At the r²SCAN level, NaPb$_2$GdTe$_4$ (space group I4/mmm) shows a largest atomic moment of 7.04 μB, a magnetisation of 0.00 T and a lead of parallel spins over the best other order of -5 meV per magnetic atom. According to r2SCAN+rVV10, PdPt$_2$I$_6$ (space group Pnnm) has a volume of 34 Å³/atom. According to r²SCAN, LaCl$_3$ (space group Pnma) has a volume of 26 Å³/atom. According to r²SCAN, ordered Zr$_{0.25}$Ti$_{0.75}$Ni$_3$ (space group Pnnm) has a volume of 12 Å³/atom. According to r2SCAN+rVV10, Na$_3$YCl$_6$ (space group R$\bar{3}$) has a net moment of 0.0 μB/atom. At the GGA-PBEsol level, Ra$_2$BaUO$_6$ (space group P2$_1$/c) shows a density of 8.19 g/cm³. According to r2SCAN linear response, Monte Carlo, LiCu$_3$Ru$_2$O$_6$ (space group C2/m) has a Néel temperature by linear response of 172 K. According to a test of r2SCAN+U's magnetic order (no splitting calculated), Ti$_4$O$_5$ (space group I4/m) has a mean altermagnetic splitting in HSE06 of 0.000 eV. At the r²SCAN level, GdBi$_2$O$_4$F (space group P2/m) shows a volume of 16 Å³/atom. At the HSE level, Hf3Se2S4 (space group P-3m1) shows a theoretical least direct gap of 1.78 eV. At the GGA-PBE level, Ni$_2$GeO$_4$ (space group Fd$\bar{3}$m) shows a net moment of 0.0 μB/atom. According to r2SCAN+rVV10, TlSc$_2$O$_3$Cl$_3$ (space group P$\bar{3}$m1) has a net moment of 0.0 μB/atom.